| Crystal | Symmetry | Method | 3d orbital population per Ti atom (occupied states) | Band center ε_3d − E_F of occupied Ti states [eV] | 3d orbital population per Cr atom (occupied states) | Band center ε_3d − E_F of occupied Cr states [eV] |
|---|---|---|---|---|---|---|
| C14 TiCr2 | P63/mmc, #194 | r²SCAN | 2.8 | -1.43 | 5.2 | -1.77 |